Simulation summary

Task: estimate the DFT (PBEsol) result for Fe3Ni3O8 (space group Imm2, #44) ([001] axis strained uniaxially by -1.6%) (remark: doubtful).
Answer: maximum distance from O to its first-shell neighbors 1.972 Å and avg. transverse strain εT 0.652 %

Task: estimate the HSE06@PBE result for an atomically thin sheet of SnSO4 (biaxial in-plane strain ε = -1%).
Answer: theoretical minimum direct energy gap 5.549 eV

Task: estimate the PET-MAD-S 1.6 (machine-learned potential) result for ZrSi5N8 (space group I-4, #82).
Answer: average volume per atom 10.5 Å³/atom

Q: What does LAK give for AgCuCo (space group P3m1, #156) (remark: not the ground state)?
A: The density of states within about 0.2 eV of the Fermi energy is 0.517 states/eV per atom, the Fermi velocity averaged over the Fermi surface is 5.310 10⁵ m/s, the spin polarisation near the Fermi level is -50.03 % and the highest spin magnetic moment among all atomic sites is 2.047 μB.